HSE06 predicts that Be on Ga's site next to O on N's site in wurtzite GaN (space group P63mc) (remark: shallow levels aren't counted) has an only stable charge state of 0 e.